Calculated properties

According to PET-MAD (a learned potential), Si migration along C–O–Si⁴⁺ at the Si(001)/SiO2 interface (C substituting for Si²⁺, model A, crossing 19, ∠Si–O–Si = 144°) has an energy of formation relative to the atom in the silicon crystal of 1.36 eV and a final-state energy relative to the initial state of the hop of 2.07 eV. At the HSE06 level, B hopping along Si³⁺-O-Ge(for Si⁴⁺) at a Si(110)/SiO2 interface, model E (across 2: Si-O-Si 121°) shows an energy of formation relative to the atom in the silicon crystal of 2.56 eV and a final-state energy relative to the initial state of the hop of -0.923 eV. According to PET-MAD (a learned potential), Bi diffusion via the O–Si⁴⁺–O path around site 17 (∠Si–O–Si = 135° and 117°) in Si(110)/SiO2 interface model A at a strain of -1.2% has an energy of formation relative to the atom in the silicon crystal of 2.07 eV and a final-state energy relative to the initial state of the hop of 1.79 eV. At the HSE06 level, N hopping along Ge(for Si⁰)-Ge(for Si¹⁺)-SiH2(for O) at a Si(111)/SiO2 interface, model A (entry 19: Si-Si 2.30 Å, Si-O-Si 135°) shows an energy of formation relative to the atom in the silicon crystal of -0.397 eV and a hopping barrier of 1.99 eV. According to PET-MAD (a learned potential), Si(110)/SiO2 interfacial C hopping (path Ge–Si¹⁺–O, Ge replacing Si⁰, model C, entry 47, r(Si–Si) = 2.35 Å, θ(Si–O–Si) = 141°, strain -2.0%) has an energy of formation relative to the atom in the silicon crystal of 1.67 eV and a final-state energy relative to the initial state of the hop of 2.05 eV. According to PET-MAD (a learned potential), the interfacial O-Si⁴⁺-O hop of As in Si(111)/SiO2 (model D, site 3, θ(Si-O-Si) = 127°, 134°) has an energy of formation relative to the atom in the silicon crystal of 2.99 eV and a final-state energy relative to the initial state of the hop of 2.15 eV. At the PET-MAD (a learned potential) level, Ge hopping along Si²⁺-O-Si⁴⁺ at a Si(111)/SiO2 interface, model A (across 5: Si-O-Si 130°) at -5.0% strain shows an energy of formation relative to the atom in the silicon crystal of 3.50 eV and a final-state energy relative to the initial state of the hop of 0.659 eV. At the HSE06 (VASP, on a learned potential's structure) level, Be migration along the O–Ge–O path in amorphous SiO2 with Ge substituted for Si⁴⁺ (model E, site 141, Si–O–Si angles 164° and 120°) shows an energy of formation relative to the atom in the silicon crystal of -1.03 eV and a hopping barrier of 0.94 eV. According to PET-MAD (a learned potential), Si hopping along Si⁰-Ge(for Si²⁺)-O at a Si(110)/SiO2 interface, model D (entry 25: Si-Si 2.35 Å, Si-O-Si 134°) has an energy of formation relative to the atom in the silicon crystal of 2.52 eV and a final-state energy relative to the initial state of the hop of -0.0859 eV. At the HSE06 level, carbon moving from the NH-substituted O site past Si⁴⁺ to O at the -3.5%-strained interface between Si(110) and SiO2 (model A, Si–O–Si angles of 135° and 117° around site 17) shows an energy of formation relative to the atom in the silicon crystal of 3.27 eV and a final-state energy relative to the initial state of the hop of 1.83 eV. According to PET-MAD (a learned potential), Si migration along the Si³⁺–Si³⁺–O path at the Si(001)/SiO2 interface (model B, entry path 2, Si–Si distance 2.26 Å, Si–O–Si angle 125°) has an energy of formation relative to the atom in the silicon crystal of 4.08 eV and a hopping barrier of 0.351 eV. At the PET-MAD (a learned potential) level, Pt hopping along Si⁰-Si¹⁺-S(for O) at a Si(111)/SiO2 interface, model E (entry 21: Si-Si 2.38 Å, Si-O-Si 127°) at -1.5% strain shows an energy of formation relative to the atom in the silicon crystal of -0.185 eV and a hopping barrier of 3.28 eV. According to PET-MAD (a learned potential), phosphorus diffusion via the O–Si⁴⁺–O path around site 30 (∠Si–O–Si = 156° and 147°) in Si(110)/SiO2 interface model C strained by -3.0% has an energy of formation relative to the atom in the silicon crystal of 4.92 eV and a final-state energy relative to the initial state of the hop of 0.295 eV. At the HSE06 (VASP, on a learned potential's structure) level, the beryllium diffusion step along an O-Si⁴⁺-O unit in an amorphous SiO2 matrix (structure E, around site 50, Si-O-Si bridges of 125° and 131°) shows an energy of formation relative to the atom in the silicon crystal of -0.115 eV and a hopping barrier of 2.32 eV. According to r²SCAN (VASP, relaxed), Pb diffusion via the O–Si⁴⁺–O path around site 8 (∠Si–O–Si = 129° and 153°) in Si(110)/SiO2 interface model A at a strain of +4.0% has an energy of formation relative to the atom in the silicon crystal of 2.05 eV and a final-state energy relative to the initial state of the hop of -0.764 eV. At the PET-MAD (a learned potential) level, Na diffusion via the O–Pb–O path in a-SiO2 with Pb on the Si⁴⁺ site (model D, around site 16, ∠Si–O–Si = 115° and 123°) shows an energy of formation relative to the atom in the silicon crystal of -4.74 eV and a final-state energy relative to the initial state of the hop of 0.231 eV. At the PET-MAD (a learned potential) level, the O–Si(IV)–O route for oxygen transport in non-crystalline SiO2 (structure C, around site 60, 131° and 129° Si–O–Si linkages) shows an energy of formation relative to the atom in the silicon crystal of 4.33 eV and a hopping barrier of 2.26 eV. At the PET-MAD (a learned potential) level, amorphous SiO2 (structure F) with Pt moving along O-Si⁴⁺-O around site 46 (Si-O-Si bridge angles 125° and 122°) shows an energy of formation relative to the atom in the silicon crystal of 3.86 eV and a final-state energy relative to the initial state of the hop of 0.548 eV. At the r²SCAN (CP2K, relaxed) level, the selenium diffusion step across site 2 (Si–O–Si = 117°) of amorphous SiO2 network model B, following Si(IV)–O–Al with Al substituted for Si(IV) shows an energy of formation relative to the atom in the silicon crystal of -0.0378 eV and a final-state energy relative to the initial state of the hop of -1.43 eV. At the HSE06 level, O diffusion along the Si²⁺-NH-Si⁴⁺ path with NH in place of the bridging O (across 22, Si-O-Si bond angle 151°) in Si(001)/SiO2 interface model B at a strain of +1.5% shows an energy of formation relative to the atom in the silicon crystal of 2.37 eV and a hopping barrier of 1.67 eV. According to PET-MAD (a learned potential), O hopping along Si³⁺-BH(for O)-Ge(for Si⁴⁺) at a Si(110)/SiO2 interface, model D (across 32: Si-O-Si 178°) has an energy of formation relative to the atom in the silicon crystal of -1.43 eV and a final-state energy relative to the initial state of the hop of 1.31 eV. According to PET-MAD (a learned potential), As hopping along Te(for O)-Si⁴⁺-O at a Si(111)/SiO2 interface, model D (around 14: Si-O-Si 133° and 164°) has an energy of formation relative to the atom in the silicon crystal of 0.391 eV and a final-state energy relative to the initial state of the hop of 6.25 eV. According to HSE06, S hopping along O-Si⁴⁺-O in amorphous SiO2, model C (around 144: Si-O-Si 165° and 142°) at -1.4% strain has an energy of formation relative to the atom in the silicon crystal of 2.17 eV and a final-state energy relative to the initial state of the hop of -0.792 eV. According to PET-MAD (a learned potential), Si hopping along Pb(for Si³⁺)-O-Si⁴⁺ at a Si(110)/SiO2 interface, model D (across 28: Si-O-Si 158°) has an energy of formation relative to the atom in the silicon crystal of -0.538 eV and a final-state energy relative to the initial state of the hop of -1.71 eV.